Simulation summary

At the DFT (PBE) level, HfTaN2 (space group #123) (remark: doubtful) shows a density of states within about 0.2 eV of the Fermi level of 0.373 states/eV per atom.

At the r2SCAN meta-GGA level, MoZrP2 (space group #44) (+1.5% uniaxial strain along [001]) shows a density of states within about 0.2 eV of the Fermi level of 0.246 states/eV per atom.

At the DFT (PBE) level, NbW3CN3 (space group Cm) (-3% biaxial strain in the (001) plane) shows a density of states within about 0.2 eV of the Fermi level of 0.363 states/eV per atom, an energy relative to the unstrained cell of 52.87 meV/atom and a mean in-plane stress, positive in tension of -27.55 GPa.

At the DFT (PBEsol) level, MoTa (space group #65) shows a density of states within about 0.2 eV of the Fermi level of 0.671 states/eV per atom and a mean Fermi velocity of 6.937 10⁵ m/s.

According to DFT (PBE), NbTiZr2C2Si2 (space group #25) has a density of states within about 0.2 eV of the Fermi level of 0.520 states/eV per atom.

At the rVV10 level, L11 PtCu (space group R-3m) shows a density of states within about 0.2 eV of the Fermi level of 0.457 states/eV per atom and a mean Fermi velocity of 7.050 10⁵ m/s.

At the DFT-LDA level, FeSc3C4 (space group #71) shows a density of states within about 0.2 eV of the Fermi level of 0.398 states/eV per atom, a spin polarisation near the Fermi level of -10.37 % and a largest spin moment on one atom of 0.431 μB.

According to PBE+D4, body-centered cubic Rb has a density of states within about 0.2 eV of the Fermi level of 0.888 states/eV per atom, a mean Fermi velocity of 7.352 10⁵ m/s, a shear modulus (Hill average) of 1.01 GPa, a Young's modulus (Hill average) of 2.74 GPa, an elastic constant C11 of 3.55 GPa and an elastic constant C12 of 2.93 GPa. Measurements on it find a shear modulus of 0.91 GPa (bcc), a Young's modulus of 2.35 GPa (bcc, 298 K), a C11 of 2.96 GPa (cubic, single crystal, 170 K) and a C12 of 2.44 GPa (bcc).

At the WC level, Ni6Ge2P (space group #189) (+2% biaxial strain in the (0001) plane, other dimensions held) shows a density of states within about 0.2 eV of the Fermi level of 0.235 states/eV per atom.

At the DFT (PBEsol) level, ReMo2S6 (space group #156) (at 2 GPa) shows a density of states within about 0.2 eV of the Fermi level of 0.406 states/eV per atom.

At the r2SCAN meta-GGA level, Co3Sn2 (space group R-3m) (+1.5% biaxial strain in the (0001) plane) shows a density of states within about 0.2 eV of the Fermi level of 0.662 states/eV per atom, a spin polarisation near the Fermi level of -44.48 % and a largest spin moment on one atom of 1.478 μB.

According to DFT (PBEsol), B2 AuCd (space group Pm-3m) (+2.4% biaxial strain in the (001) plane, other dimensions held) has a density of states within about 0.2 eV of the Fermi level of 0.250 states/eV per atom, a mean Fermi velocity of 14.98 10⁵ m/s, an energy relative to the unstrained cell of 14.33 meV/atom and a mean in-plane stress, positive in tension of 5.030 GPa.

At the DFT (PBE) level, VO2 (space group #225) (at 6 GPa) shows a density of states within about 0.2 eV of the Fermi level of 0.662 states/eV per atom, a mean Fermi velocity of 1.444 10⁵ m/s, a spin polarisation near the Fermi level of 100 % and a largest spin moment on one atom of 1.114 μB.

According to DFT (PBEsol), MnP-type NiSi (space group #62) (+0.5% uniaxial strain along [010]) has a density of states within about 0.2 eV of the Fermi level of 0.242 states/eV per atom, an energy relative to the unstrained cell of 0.163 meV/atom and a uniaxial stress, positive in tension of 0.530 GPa.

According to DFT (PBE), PbLi6Sc (space group R-3m) (on the lattice of NaLi6Sc) has a density of states within about 0.2 eV of the Fermi level of 0.870 states/eV per atom.

According to DFT (PBE), omega-Ti (-0.8% biaxial strain in the (11-20) plane) has a density of states within about 0.2 eV of the Fermi level of 0.989 states/eV per atom, an energy relative to the unstrained cell of 1.507 meV/atom and a mean in-plane stress, positive in tension of -1.835 GPa.

According to DFT (PBEsol), CrHfN2 (space group #187) (on the lattice of HfMoN2) (remark: doubtful) has a density of states within about 0.2 eV of the Fermi level of 0.430 states/eV per atom and a mean Fermi velocity of 1.472 10⁵ m/s.

At the PBE+D3(BJ) level, WMoO2S2 (space group P-6m2) (+2% biaxial strain in the (0001) plane) shows a density of states within about 0.2 eV of the Fermi level of 0.139 states/eV per atom, an energy relative to the unstrained cell of 13.46 meV/atom and a mean in-plane stress, positive in tension of 7.574 GPa.

At the LDA (VWN) level, Pd3IrGeSi3 (space group #6) shows a density of states within about 0.2 eV of the Fermi level of 0.235 states/eV per atom.

At the DFT (PBE) level, PtTaS2Se2 (space group #164) (-0.5% biaxial strain in the (0001) plane) shows a density of states within about 0.2 eV of the Fermi level of 0.334 states/eV per atom.

According to DFT (PBEsol), SnMnAg2S4 (space group #121) (-2% biaxial strain in the (001) plane) (remark: doubtful) has a density of states within about 0.2 eV of the Fermi level of 0.092 states/eV per atom and a spin polarisation near the Fermi level of 22.75 %.

According to DFT (PBEsol), InGa2N3 (space group #164) (on the lattice of Sc2InN3) (remark: doubtful) has a density of states within about 0.2 eV of the Fermi level of 0.061 states/eV per atom.

At the r²SCAN+rVV10 level, orthorhombic RhGe shows a density of states within about 0.2 eV of the Fermi level of 0.449 states/eV per atom.

According to DFT (PBEsol), PdMnTe2 (space group #164) (-1% uniaxial strain along [0001]) has a density of states within about 0.2 eV of the Fermi level of 0.538 states/eV per atom, a spin polarisation near the Fermi level of 10.38 %, a largest spin moment on one atom of 3.497 μB, an energy relative to the unstrained cell of 0.419 meV/atom and a uniaxial stress, positive in tension of -0.647 GPa.